Computed values

- MnTiO$_3$(10$\bar{1}$4) [R$\bar{3}$]/CdSe(110) [F$\bar{4}$3m] interface: r2SCAN+rVV10 with HSE06 band edges barrier height for holes going from the film to the substrate -0.52 eV, barrier height for electrons going from the substrate to the film 1.44 eV
- HoS(100) [Fm$\bar{3}$m]/ZnSnAs$_2$(100) [I$\bar{4}$2d] interface: r2SCAN+rVV10 (remark: this method failed a lab check: work of separation) ideal work of separation 1.23 J m⁻²
- Ti$_3$Ga/diamond(001) interface: r2SCAN with HSE06 band edges (remark: this method failed its lab check) Schottky barrier to the conduction band 3.63 eV, Schottky barrier to the valence band 1.66 eV
- Zr$_3$Ir/InAlP$_2$(110) interface: DFT-r2SCAN interfacial energy γ -0.45 J m⁻²